HgZn2Se3 (space group Cc) | DFT-r2SCAN | Eb (hydrogenic donor) 6.4 meV | aB* of a hydrogen-like donor 84.7 Å | static relative permittivity εr screening a point charge 13.3
PbZrO4 (space group P2/c, No. 13) | DFT-r2SCAN | self-trapping energy of the electron polaron 0.22 eV | electron polaron level below the CBM 1.18 eV | energy gain from electron self-localization on a metal or metalloid atom 0.22 eV
Sn2Ge2O7 (space group C2), face: (0 0 1), atoms: as cut | a search for surface states (r2SCAN) | calculated band gap at the surface 0.00 eV
TiRh2Cu (space group P4/mmm, No. 123) | DFT-r2SCAN | enthalpy of formation -0.6 eV per atom
GeIr2O6 (space group C2/m, No. 12), (001)-oriented surface | r2SCAN+rVV10 | surface energy σ 1.4 J/m2
CoPd7 (space group I4/mmm), (114) surface | DFT-r2SCAN | r2SCAN energy change on adsorption of H2O without dissociation -0.56 eV
CuCdAlS3 (space group C222_1, No. 20) | DFT-HSE06 | volume 21 Å^3/atom
SnSi4Te4Se (space group R3m, No. 160), (0001)-oriented surface | r2SCAN+rVV10 (remark: may be polar) | surface energy σ 0.3 J/m2
Ga4SnSb2Se (space group I-42m, No. 121) | DFT-HSE06 | calculated minimum direct band gap 0.67 eV | calculated Eg (with SOC) 0.53 eV
ordered Mg0.75Zn0.25Te (space group I-42m, No. 121), neutral vacant Te site, Te-rich | r2SCAN+rVV10 | formation enthalpy 3.8 eV
Cu8Hg3IrSi4Te8Se8 (space group C2, No. 5) | r2SCAN+rVV10 | mass per unit volume 6.55 g/cc | energy above the convex hull of competing phases 119 meV/atom | cohesive energy 3.41 eV per atom | total DOS at the Fermi energy 0.13 per eV per atom
V2MoRe (space group Fm-3m, No. 225), (211)-oriented surface | DFT-r2SCAN | surface energy σ 3.5 J/m2
V12RhGe3 (space group Pmmm, No. 47) | DFT-r2SCAN | enthalpy of formation -0.4 eV per atom
Ca3Bi2Te6 (space group R-3m), neutral Te vacancy, Te-rich | r2SCAN+rVV10 | formation enthalpy 2.2 eV
Ti2NbSi (space group P4_2/n, No. 86), (110)-oriented surface, slab: large | RPBE | adsorption energy of atomic oxygen at the GGA-RPBE level -2.243 eV
Ca3Ag2Al7 (space group R-3m, No. 166), (10-14)-oriented surface | DFT-r2SCAN | WF 3.4 eV